Computed values

trigonal Sr3Al2SnO9 (space group #164), neutral V_{Al} defect, simulation box of 45 atoms by r²SCAN => average displacement of first-nearest-neighbor atoms away from the defect site 0.165 Å, maximum host-atom displacement Δr_max 0.245 Å
tetragonal Zn3GaO4 (space group #121), neutral Ga_{Zn} defect (site 2 of 2), simulation box of 32 atoms by r²SCAN => average displacement of first-nearest-neighbor atoms away from the defect site -0.058 Å, maximum host-atom displacement Δr_max 0.058 Å